First-principles data

PBEsol on HSE06 geometries gives silver on the zinc site (Ag_{Zn}) in wurtzite ZnO (charge +1, spin 1, about Cs symmetry, nucleus: Zn with 4 O at 1.95 to 2.02 Å, 3.42 Å from the atom with the most spin, mean of 3 alike) a quadrupole coupling constant of ⁶⁷Zn of 9.16 MHz and a Voronoi atomic spin population ρ of 0.010 electrons.